Simulation summary

Q: What does spin-polarised G0W0 from HSE06 (with PBEsol+U's spin-orbit coupling added) give for orthorhombic vanadium(II) oxide (Pmmn)?
A: The splitting of the conduction edge between the spins by G0W0 from HSE06 with spin-orbit coupling is 0.00 eV, the band gap by G0W0 from HSE06 with spin-orbit coupling is 3.29 eV and the margin from the conduction edge up to the lowest empty d level by G0W0 from HSE06 with spin-orbit coupling is 0.42 eV.